Computed values

r2SCAN gives PdNi3GeSi [P3m1, trigonal] a lattice parameter a of 3.959 angstrom, a lattice parameter c of 5.298 angstrom, a mass per unit volume of 8.848 g cm⁻³, a mean NN distance of 2.384 angstrom and a shortest nearest-neighbor distance of 2.286 angstrom.